SnS, sheet by HSE03 -> EA 2.93 eV
In₃GaSe₃S, ultrathin sheet, isotropic in-plane strain of +1.5% by DFT (LDA) -> EA 4.63 eV
MoTe2, sheet by DFT-PBEsol -> EA 3.73 eV
CrFeBr₆, ultrathin sheet, isotropic in-plane strain of +1.6% by hybrid DFT (HSE06) (remark: not the ground state) -> EA 5.17 eV
InGaTe₂, ultrathin sheet by MS2 (remark: doubtful) -> EA 3.90 eV
Bi₃SbSe₆, ultrathin sheet, in-plane uniaxial ε = +2%, ⊥ shortest lattice translation, other dimensions kept constant by DFT-PBEsol -> EA 5.24 eV
caesium fluoride, ultrathin sheet by WC -> EA 0.69 eV
BiIn2SbTe6, sheet, -2% uniaxial strain along a shortest lattice vector by DFT-PBE (remark: doubtful) -> EA 4.93 eV
W₂S₃Se, ultrathin sheet by DFT-PBEsol (remark: doubtful) -> EA 3.51 eV
Pt₂SSe₃, ultrathin sheet, isotropic in-plane strain of -1% by DFT (LDA) (remark: doubtful) -> EA 4.16 eV
ZrPtS₂Se₂, ultrathin sheet, isotropic in-plane strain of +0.8% by DFT-PBE (remark: doubtful) -> EA 5.22 eV
Mo₂SeTe₃, ultrathin sheet, uniaxially strained by +0.5% along a shortest lattice vector by WC (remark: doubtful) -> EA 3.99 eV
Pb₂SSe, ultrathin sheet, isotropic in-plane strain of +0.5% by DFT-PBEsol (remark: doubtful) -> EA 3.12 eV
InSb₃Se₄Te₂, ultrathin sheet by DFT-PBE (remark: doubtful) -> EA 4.77 eV
YBiTa₂O₄S₄, ultrathin sheet by hybrid DFT (HSE06) (remark: doubtful) -> EA 2.81 eV
GeSb₂STe₃, ultrathin sheet by hybrid DFT (HSE06) (remark: doubtful) -> EA 4.72 eV